When an O atom (neighbours Zn at 1.96 Å (which has 4 O), Zn at 1.99 Å (5 O), In at 2.08 Å (4 O), Zn at 2.16 Å (4 O); 3.14 Å from the defect) at an O vacancy holding one H (charge +1; as H on metal; the missing O was bonded to 2 In and 1 Ga; nearest metals Ga at 1.5 Å, In at 2.2 Å, In at 2.7 Å, Ga at 3.5 Å and Ga at 3.6 Å) in melt-quenched amorphous InGaZnO₄ (quench rate 270 K/ps) is calculated with LAK ΔSCF on r2SCAN geometries (remark: not checked against measurements; a learned potential made the glass; without the cell's charged background, about 0.2 eV higher per unit of positive charge), the O 1s chemical shift in binding energy, referenced to the average of all O sites in the defect-free film is -0.26 eV.